Computed values

N vacancy close to the Si3N4/Al0.25Ga0.75N interface for the two polar orientations of Al0.25Ga0.75N, a-Si3N4/Al0.25Ga0.75N(000-1) N-face, interface 2, 5.3 Å into the a-Si3N4, site bonded to 3 Si | r2SCAN meta-GGA (remark: one site in one model; a metastable level in HSE06; a lower state of another sort isn't counted; the same calculation in HSE06 missed its lab check) | energy of the 0/-1 transition level relative to the valence-band edge of Al0.25Ga0.75N: 2.37 eV
near-interfacial nitrogen vacancy in the Al2O3/Al0.25Ga0.75N(0001) system, 6.1 Å inside Al0.25Ga0.75N from its N-polar (000-1) interface with Al2O3 (interface 2), bonded to 1 Al and 3 Ga | HSE06 hybrid DFT (remark: one site in one model; a metastable level; this method missed its lab check) | energy of the +3/+2 transition level relative to the valence-band edge of Al0.25Ga0.75N: 0.60 eV | energy from the +3/+2 defect transition level up to the Al0.25Ga0.75N CBM: 3.11 eV | (+3/+2) charge transition level above the a-Al2O3 VBM: 1.65 eV | E_C − E_t (+3/+2, a-Al2O3): 3.79 eV | energy of the +2/+1 transition level relative to the valence-band edge of Al0.25Ga0.75N: 0.54 eV | energy from the +2/+1 defect transition level up to the Al0.25Ga0.75N CBM: 3.18 eV